compound	system	method	remark	result
H-terminated Si(100)-(2×1), one H per surface dimer atom	reaction [C4H10O3P]* + Ru(tmm)(CO)3 → [C4H10O3P]Ru(tmm)(CO)2* + CO (Ru(tmm)(CO)3 = tricarbonyl(trimethylenemethane)ruthenium) at a full inhibitor layer of butylphosphonic acid (bound by BuPO3H2 + H* → PC4H10O3* + H2; 5.1 per nm²), supercell area 1.18 nm², p_gas = 10 Pa	transition-state theory on optB88-vdW//r²SCAN+rVV10	not checked against measurements; from a constrained structure, not a true saddle; the final products' energy is unknown; with estimated vibrations	log10 of the net turnover frequency in s⁻¹ at 150 °C, neglecting competing reactions -63.8; log10 of the net turnover frequency in s⁻¹ at 250 °C, neglecting competing reactions -51.5; log10 of the net turnover frequency in s⁻¹ at 350 °C, neglecting competing reactions -43.1
(101) face of alpha-cristobalite SiO2 carrying 4.9 hydroxyls per square nanometre as single silanols	C atom (in C2H6GaO; bonded to 2 H, C and Ga) of the adsorbed product of the step O-GaEt2* + H2O → O-GaEt(OH)* + C2H6 (earlier: GaEt3 binds at O-H and loses Et as C2H6), surface concentration Γ = 0.61 nm⁻²	r²SCAN+rVV10	the product may have lower forms	interatomic distance between bonded C and H atoms 1.09 Å; C–C bond length 1.53 Å; interatomic distance between bonded C and Ga atoms 1.95 Å; vertical position with respect to the top non-H surface atom prior to adsorption 2.2 Å
Ir(111) with 3.9 O per nm² on its terrace	etch step *IrO + *O → IrO2(g) (the Ir is an adatom, and takes O from the terrace), 1.02 nm² cell	r²SCAN+rVV10	not checked against measurements; a structure isn't fully relaxed; the open-shell product is less sure	energy cost of releasing the gaseous product from its lowest adsorbed form found 4.28 eV
bare Ru(0001) slab	reaction Ru(dmbd)(CO)3 → Ru(dmbd)(CO)2* + CO* (Ru(dmbd)(CO)3 = tricarbonyl(2,3-dimethylbutadiene)ruthenium) at a full inhibitor layer of pyridine (bound by pyridine → pyridine*; 2.5 per nm²), less one molecule per cell,, 1.57 nm² supercell	r²SCAN+rVV10	not checked against measurements	E(adsorbed products) − E(separated reactants) -4.35 eV